Simulation summary

formula; symmetry; case; method; result
Re4As6S3; R3m, #160; +2% [11-20] uniaxial strain, lateral dimensions fixed; GGA-PBEsol; "mean distance to the nearest neighbour 2.391 Å; shortest distance from S to its first shell of neighbours 2.317 Å; longest distance from S to its first shell of neighbours 2.336 Å"
VSSe; -; sheet, +1% biaxial strain in its plane; GGA-PBE; "mean distance to the nearest neighbour 2.389 Å; height between the outermost atoms 3.150 Å; shortest distance from V to its first shell of neighbours 2.331 Å; longest distance from V to its first shell of neighbours 2.538 Å"
Ga2Al3As4Sb; R3m, #160; +3.6% biaxial strain in (10-10), no Poisson relaxation; GGA-PBE; "mean distance to the nearest neighbour 2.556 Å; shortest distance from Ga to its first shell of neighbours 2.546 Å; longest distance from Ga to its first shell of neighbours 2.588 Å"
Sr4Nb2O9; P-3m1, #164; at the lattice parameters of Ba4Nb2O9; r²SCAN; "mean distance to the nearest neighbour 2.154 Å; mean distance from the Sr site to its first shell of neighbours 2.832 Å"
WMo3S3Se5; P3m1, #156; -3.6% biaxial strain in (0001), no Poisson relaxation; PBE+D3(BJ); "mean distance to the nearest neighbour 2.443 Å; shortest distance from S to its first shell of neighbours 2.381 Å; longest distance from S to its first shell of neighbours 2.392 Å"
AlB2N3; Cmc21, #36; +1.6% biaxial strain in (010), no Poisson relaxation; r²SCAN; "mean distance to the nearest neighbour 1.616 Å; shortest distance from B to its first shell of neighbours 1.563 Å; longest distance from B to its first shell of neighbours 1.666 Å"
BiVS4; P2/m, #10; +3% biaxial strain in (100), no Poisson relaxation; PBE+D3(BJ); "mean distance to the nearest neighbour 2.439 Å; shortest distance from S to its first shell of neighbours 2.342 Å; longest distance from S to its first shell of neighbours 2.424 Å"
NbMoS2Se2; -; two-dimensional (2D) nanosheet; GGA-PBE; "mean distance to the nearest neighbour 2.472 Å; height between the outermost atoms 3.451 Å; lattice constant a 3.344 Å; lattice constant b 5.777 Å; mean distance from the Nb site to its 6 nearest neighbours 2.529 Å"